## anatase TiO2 with 2 Sn for Ti in 8 formula units, one quasi-random cell, stress-free, space group C2/m, the ideal anatase cell's axes a ≤ b
PBEsol on r2SCAN+rVV10 geometries results
remark: not checked against measurements
avg. O Born effective charge (BEC, aa component): -2.90 e
mean oxygen dynamical effective charge along the b axis: -2.85 e
mean Born effective charge Z*cc of O: -2.58 e

## rutile TiO2 with 3 Ga for Ti and 1 interstitial Ga in 12 formula units, lowest arrangement found, stress-free, space group P1, the ideal rutile cell's axes a ≤ b
PBEsol on r2SCAN+rVV10 geometries results
remark: not checked against measurements; the rutile cell can't hold a distortion that may lower it
avg. O Born effective charge (BEC, aa component): -2.59 e
mean oxygen dynamical effective charge along the b axis: -2.63 e
mean Born effective charge Z*cc of O: -3.13 e

## rutile TiO2 with 2 Ti replaced by Sc and 1 oxygen vacancy in a supercell of 8 formula units, lowest arrangement found, (101) film clamped to the lattice of SnO2, space group P1, the ideal rutile cell's axes
PBEsol on r2SCAN+rVV10 geometries results
remark: not checked against measurements
avg. O Born effective charge (BEC, aa component): -2.62 e
mean oxygen dynamical effective charge along the b axis: -2.64 e
mean Born effective charge Z*cc of O: -3.12 e

## rutile TiO2 with 1 Ti replaced by Ge in a supercell of 8 formula units, (110) film at 0% biaxial strain, space group C2/m, the ideal rutile cell's axes a ≤ b
PBEsol on r2SCAN+rVV10 geometries results
remark: not checked against measurements; for one orientation of the dopants
avg. O Born effective charge (BEC, aa component): -2.95 e
mean oxygen dynamical effective charge along the b axis: -2.95 e
mean Born effective charge Z*cc of O: -3.56 e

## a (001) superlattice of rutile TiO2 and SiO2, 2 and 2 cation planes in turn, stress-free, space group P-421m, the ideal rutile cell's axes a ≤ b
PBEsol on r2SCAN+rVV10 geometries results
remark: not checked against measurements
avg. O Born effective charge (BEC, aa component): -2.54 e
mean oxygen dynamical effective charge along the b axis: -2.54 e
mean Born effective charge Z*cc of O: -2.82 e

## anatase-type TiO2 containing 1 oxygen vacancy and 2 Ti-site Al for every 16 formula units, one quasi-random cell, stress-free, space group P1, the ideal anatase cell's axes a ≤ b
PBEsol on r2SCAN+rVV10 geometries results
remark: not checked against measurements
avg. O Born effective charge (BEC, aa component): -3.06 e
mean oxygen dynamical effective charge along the b axis: -2.88 e
mean Born effective charge Z*cc of O: -2.67 e

## rutile TiO2 with 1 Ti replaced by Zr in a supercell of 8 formula units, (101) film clamped to the lattice of RuO2, space group P-1, the ideal rutile cell's axes
PBEsol on r2SCAN+rVV10 geometries results
remark: not checked against measurements; for one orientation of the dopants
avg. O Born effective charge (BEC, aa component): -3.18 e
mean oxygen dynamical effective charge along the b axis: -3.02 e
mean Born effective charge Z*cc of O: -3.66 e

## perovskite LaLuO3, (001) film at +1% biaxial strain, space group P21/m, pseudocubic axes a ≤ b
PBEsol on r2SCAN+rVV10 geometries results
remark: not checked against measurements
avg. O Born effective charge (BEC, aa component): -2.71 e
mean oxygen dynamical effective charge along the b axis: -2.53 e
mean Born effective charge Z*cc of O: -2.71 e

## perovskite KTaO3, (001) film at +3% biaxial strain, space group Amm2, pseudocubic axes a ≤ b
PBEsol on r2SCAN+rVV10 geometries results
remark: not checked against measurements
avg. O Born effective charge (BEC, aa component): -2.77 e
mean oxygen dynamical effective charge along the b axis: -2.77 e
mean Born effective charge Z*cc of O: -3.15 e

## Al/Ta-substituted SrTiO3 in the perovskite structure (1 Ti-site Al and 1 Ti-site Ta per 4 f.u.), lowest arrangement found, stress-free, space group P4/m, pseudocubic axes a ≤ b ≤ c
PBEsol on r2SCAN+rVV10 geometries results
remark: not checked against measurements
avg. O Born effective charge (BEC, aa component): -2.87 e
mean oxygen dynamical effective charge along the b axis: -2.87 e
mean Born effective charge Z*cc of O: -2.92 e

## rutile TiO2 with 2 Ti replaced by Sc and 1 oxygen vacancy in a supercell of 12 formula units, lowest arrangement found, stress-free, space group Pm, the ideal rutile cell's axes a ≤ b
PBEsol on r2SCAN+rVV10 geometries results
remark: not checked against measurements; the rutile cell can't hold a distortion that may lower it
avg. O Born effective charge (BEC, aa component): -2.81 e
mean oxygen dynamical effective charge along the b axis: -2.81 e
mean Born effective charge Z*cc of O: -3.27 e

## perovskite CaHfO3, (111) film at -2% biaxial strain, space group P21/c, pseudocubic axes a ≤ b ≤ c
PBEsol on r2SCAN+rVV10 geometries results
remark: not checked against measurements
avg. O Born effective charge (BEC, aa component): -2.64 e
mean oxygen dynamical effective charge along the b axis: -2.69 e
mean Born effective charge Z*cc of O: -2.69 e

## anatase TiO2 with 1 Hf for Ti in 8 formula units, (001) film at -2% biaxial strain, space group P-4, the ideal anatase cell's axes a ≤ b
PBEsol on r2SCAN+rVV10 geometries results
remark: not checked against measurements
avg. O Born effective charge (BEC, aa component): -3.19 e
mean oxygen dynamical effective charge along the b axis: -3.19 e
mean Born effective charge Z*cc of O: -2.71 e

## LaAlO3 perovskite, (001) film at -3% biaxial strain, space group I4/mcm, pseudocubic axes a ≤ b
PBEsol on r2SCAN+rVV10 geometries results
remark: not checked against measurements
avg. O Born effective charge (BEC, aa component): -2.42 e
mean oxygen dynamical effective charge along the b axis: -2.42 e
mean Born effective charge Z*cc of O: -2.53 e

## RP-phase Sr2TiO4 co-doped with 1 K at the Sr site and 1 Ta at the Ti site per 4 f.u., lowest arrangement found, stress-free, space group Pmm2, the ideal Ruddlesden-Popper cell's axes a ≤ b
PBEsol on r2SCAN+rVV10 geometries results
remark: not checked against measurements
avg. O Born effective charge (BEC, aa component): -2.89 e
mean oxygen dynamical effective charge along the b axis: -2.89 e
mean Born effective charge Z*cc of O: -2.59 e

## anatase-phase TiO2 with 1 Er substituted for Ti and 1 H inserted interstitially in a cell of 8 formula units, lowest arrangement found, stress-free, space group Cm, the ideal anatase cell's axes a ≤ b
PBEsol on r2SCAN+rVV10 geometries results
remark: not checked against measurements
avg. O Born effective charge (BEC, aa component): -2.91 e
mean oxygen dynamical effective charge along the b axis: -3.06 e
mean Born effective charge Z*cc of O: -2.68 e
avg. H Born effective charge (BEC, aa component): 0.35 e
mean hydrogen dynamical effective charge along the b axis: 0.77 e
mean Born effective charge Z*cc of H: 0.39 e

## rutile TiO2 with 2 Ti replaced by Al and 1 oxygen vacancy in a supercell of 8 formula units, lowest arrangement found, (110) film clamped to the lattice of RuO2, space group Cm, the ideal rutile cell's axes a ≤ b
PBEsol on r2SCAN+rVV10 geometries results
remark: not checked against measurements
avg. O Born effective charge (BEC, aa component): -2.58 e
mean oxygen dynamical effective charge along the b axis: -2.58 e
mean Born effective charge Z*cc of O: -2.88 e

## (Al, F) co-doped rutile TiO2 with 2 Al replacing Ti and 2 F replacing O in 8 formula units, lowest arrangement found, stress-free, space group Cm, the ideal rutile cell's axes a ≤ b
PBEsol on r2SCAN+rVV10 geometries results
remark: not checked against measurements
avg. O Born effective charge (BEC, aa component): -2.54 e
mean oxygen dynamical effective charge along the b axis: -2.54 e
mean Born effective charge Z*cc of O: -3.15 e
avg. F Born effective charge (BEC, aa component): -1.49 e
mean fluorine dynamical effective charge along the b axis: -1.49 e
mean Born effective charge Z*cc of F: -1.53 e

## rutile TiO2 with 1 In for Ti and 1 Cl for O in 8 formula units, lowest arrangement found, stress-free, space group Cm, the ideal rutile cell's axes a ≤ b
PBEsol on r2SCAN+rVV10 geometries results
remark: not checked against measurements
avg. O Born effective charge (BEC, aa component): -2.79 e
mean oxygen dynamical effective charge along the b axis: -2.77 e
mean Born effective charge Z*cc of O: -3.26 e
avg. Cl Born effective charge (BEC, aa component): -1.31 e
mean chlorine dynamical effective charge along the b axis: -1.31 e
mean Born effective charge Z*cc of Cl: -1.63 e

## B1 MgO with 2 substitutional Sr on the Mg sublattice per 16-formula-unit supercell, one quasi-random cell, stress-free, space group Fmmm, pseudocubic axes a ≤ b ≤ c
PBEsol on r2SCAN+rVV10 geometries results
remark: not checked against measurements
avg. O Born effective charge (BEC, aa component): -2.07 e
mean oxygen dynamical effective charge along the b axis: -2.07 e
mean Born effective charge Z*cc of O: -2.06 e

## anatase TiO2 with 1 Al for Ti and 1 interstitial Li in 8 formula units, lowest arrangement found, stress-free, space group P222, the ideal anatase cell's axes a ≤ b
PBEsol on r2SCAN+rVV10 geometries results
remark: not checked against measurements
avg. O Born effective charge (BEC, aa component): -3.06 e
mean oxygen dynamical effective charge along the b axis: -3.06 e
mean Born effective charge Z*cc of O: -2.69 e
avg. Li Born effective charge (BEC, aa component): 0.97 e
mean lithium dynamical effective charge along the b axis: 0.97 e
mean Born effective charge Z*cc of Li: 1.09 e

## rutile TiO2 with 1 Gd for Ti and 1 F for O in 8 formula units, lowest arrangement found, stress-free, space group P1, the ideal rutile cell's axes a ≤ b
PBEsol on r2SCAN+rVV10 geometries results
remark: not checked against measurements
avg. O Born effective charge (BEC, aa component): -2.78 e
mean oxygen dynamical effective charge along the b axis: -2.79 e
mean Born effective charge Z*cc of O: -3.30 e
avg. F Born effective charge (BEC, aa component): -1.56 e
mean fluorine dynamical effective charge along the b axis: -1.54 e
mean Born effective charge Z*cc of F: -1.88 e

## anatase TiO2 with 1 Sb for Ti and 1 N for O in 8 formula units, lowest arrangement found, stress-free, space group Cm, the ideal anatase cell's axes a ≤ b
PBEsol on r2SCAN+rVV10 geometries results
remark: not checked against measurements
avg. O Born effective charge (BEC, aa component): -3.16 e
mean oxygen dynamical effective charge along the b axis: -3.00 e
mean Born effective charge Z*cc of O: -2.75 e
avg. N Born effective charge (BEC, aa component): -1.24 e
mean nitrogen dynamical effective charge along the b axis: -4.63 e
mean Born effective charge Z*cc of N: -3.53 e

## rutile TiO2 with 1 Zr for Ti in 8 formula units, stress-free, space group C2/m, the ideal rutile cell's axes a ≤ b
PBEsol on r2SCAN+rVV10 geometries results
remark: not checked against measurements
avg. O Born effective charge (BEC, aa component): -3.00 e
mean oxygen dynamical effective charge along the b axis: -3.00 e
mean Born effective charge Z*cc of O: -3.67 e

## (Sc, H) co-doped rutile TiO2 (1 Ti-site Sc and 1 interstitial H in 16 f.u.), lowest arrangement found, stress-free, space group P1, the ideal rutile cell's axes a ≤ b
PBEsol on r2SCAN+rVV10 geometries results
remark: not checked against measurements; the rutile cell can't hold a distortion that may lower it
avg. O Born effective charge (BEC, aa component): -2.97 e
mean oxygen dynamical effective charge along the b axis: -3.02 e
mean Born effective charge Z*cc of O: -3.62 e
avg. H Born effective charge (BEC, aa component): 0.78 e
mean hydrogen dynamical effective charge along the b axis: 0.56 e
mean Born effective charge Z*cc of H: 0.46 e

## rutile TiO2 with 2 Ti replaced by Ga and 1 oxygen vacancy in a supercell of 24 formula units, lowest arrangement found, stress-free, space group Amm2, the ideal rutile cell's axes a ≤ b
PBEsol on r2SCAN+rVV10 geometries results
remark: not checked against measurements
avg. O Born effective charge (BEC, aa component): -2.96 e
mean oxygen dynamical effective charge along the b axis: -2.96 e
mean Born effective charge Z*cc of O: -3.62 e

## (Sr, H) co-doped rutile TiO2 (1 Ti-site Sr and 2 interstitial H in 16 f.u.), lowest arrangement found, stress-free, space group P1, the ideal rutile cell's axes a ≤ b
PBEsol on r2SCAN+rVV10 geometries results
remark: not checked against measurements; the rutile cell can't hold a distortion that may lower it
avg. O Born effective charge (BEC, aa component): -2.86 e
mean oxygen dynamical effective charge along the b axis: -2.87 e
mean Born effective charge Z*cc of O: -3.40 e
avg. H Born effective charge (BEC, aa component): 0.84 e
mean hydrogen dynamical effective charge along the b axis: 0.52 e
mean Born effective charge Z*cc of H: 0.40 e